Crystal & System & Method & Remark & XPS chemical shift of Ru 3d5/2 from the substrate component [eV] \\
\hline
pristine RuAl (110) facet & surface Ru atom (bonded to 6 Al and 4 Ru, and to Ti and I of the adsorbate; 0.1 Å above the adsorbate-free surface's top heavy atom; one of 2 alike) beside reacted TiI4 (split into I3Ti (on Al and Ru) and I (on Al and Ru)), adsorbate coverage of 1.00 per nm² & RPBE ΔSCF on r2SCAN+rVV10 geometries & its lab check passed, but had no case like this; other products may be lower & 0.45 \\